First-principles data

r²SCAN+rVV10 with HSE06 band edges predicts that As vacancy in α-As2Te3 (C2/m) (site 4i at 0.12 0 0.44, in the growth that favours it most) (remark: From another starting structure this defect rearranged the whole cell, so a lower form exists, its energies are upper limits, and its levels may be wrong) has a formation energy with Fermi level in mid gap of 0.84 eV.
r²SCAN with HSE06 band edges gives Cl replacing O (Cl_O) in paratellurite (tellurium dioxide) (in the growth limit that most favours this defect) a formation energy with Fermi level in mid gap of 1.44 eV.
r²SCAN with HSE06 band edges gives S vacancy in CuBS2 (I-42d) (in the growth that favours it most) (remark: further charges may be stable) a formation energy with Fermi level in mid gap of 2.65 eV.
r²SCAN+rVV10 with HSE06 band edges predicts that a H interstitial defect (H_i) in InSe3Si (C2/m) (in the growth limit that most favours this defect) has a formation energy with Fermi level in mid gap of 1.55 eV.